First-principles data

PBEsol gives InAl4N5 (R-3m) (-1.5% biaxial strain in the (0001) plane) a lattice parameter along the a axis of 2.902 angstrom, a unit-cell edge length c of 36.59 angstrom, a theoretical density of 5.467 g/cc, a mean nearest-neighbour (NN) spacing of 2.048 angstrom, a shortest In–X distance (X in the first shell) of 2.241 angstrom and a longest In bond length in the first coordination shell of 2.241 angstrom.

PBEsol gives Cs2Pt3S2Se2 (Fmm2) a longest Pt bond length in the first coordination shell of 2.465 angstrom.